{"formula": "Bi12WMo3Te2O36", "sg": "P1, no. 1", "xc": "PBEsol, at 0 K, by one route", "spontaneous polarisation [μC/cm²]": 53.0}
{"formula": "orthoferrite SmFeO3", "sg": "Pnma", "case": "(001) surface", "xc": "r2SCAN+U", "E_surf [J m-2]": 1.5}
{"formula": "Rh3Sn2Bi", "sg": "P6/mmm", "case": "(0001) surface", "xc": "r²SCAN", "E_surf [J m-2]": 1.1}
{"formula": "MgRuAlB6", "sg": "Pbam, no. 55", "xc": "Meep, on r2SCAN", "wire-grid PER at 248 nm [dB]": 35.8, "TM transmittance of the wire-grid polarizer at 248 nm [%]": 44}